ScAlIn (F-43m, No. 216)
functional: HSE06
mean density of states in a window of roughly ±0.2 eV centred on E_F: 0.558 states/eV per atom
Fermi-surface average of v_F: 5.326 10⁵ m/s
VRH shear modulus G: 37.81 GPa
Hill-averaged Young's modulus: 94.94 GPa
elastic stiffness coefficient c11: 111.4 GPa
elastic stiffness coefficient c12: 41.39 GPa

WCr2 (Fd-3m, No. 227)
functional: PBEsol
mean density of states in a window of roughly ±0.2 eV centred on E_F: 1.512 states/eV per atom

SrCd2Bi2 (P-3m1)
functional: BEEF-vdW
mean density of states in a window of roughly ±0.2 eV centred on E_F: 0.080 states/eV per atom
VRH shear modulus G: 11.87 GPa
Hill-averaged Young's modulus: 31.34 GPa
Poisson's ratio from the Hill-averaged bulk and shear moduli: 0.320
longitudinal wave velocity of the polycrystalline aggregate: 2.535 km/s
aggregate shear-wave velocity V_S: 1.304 km/s

Ba2ZrTaO6 (Fm-3m, No. 225), lattice fixed to that of Ba2TiTaO6
functional: LDA
mean density of states in a window of roughly ±0.2 eV centred on E_F: 0.165 states/eV per atom

In3GaP2Sb2 (C2/m)
functional: PBEsol
mean density of states in a window of roughly ±0.2 eV centred on E_F: 0.402 states/eV per atom
VRH shear modulus G: 24.55 GPa
Hill-averaged Young's modulus: 65.58 GPa
Poisson's ratio from the Hill-averaged bulk and shear moduli: 0.336
longitudinal wave velocity of the polycrystalline aggregate: 3.880 km/s
aggregate shear-wave velocity V_S: 1.931 km/s

HfPd (P21/m)
functional: HSE06
mean density of states in a window of roughly ±0.2 eV centred on E_F: 0.453 states/eV per atom
Fermi-surface average of v_F: 3.874 10⁵ m/s

CoInSn4 (P4/mmm, No. 123)
functional: rMS-RPBEl
mean density of states in a window of roughly ±0.2 eV centred on E_F: 0.641 states/eV per atom

C15 NbCr2, uniaxial [110] strain of +2.4%
functional: HSE06
remark: doubtful: this method may have relaxed the cell to another structure than the given one
mean density of states in a window of roughly ±0.2 eV centred on E_F: 0.425 states/eV per atom
strain energy per atom: -10.17 meV atom⁻¹
σ (uniaxial, tension positive): -6.824 GPa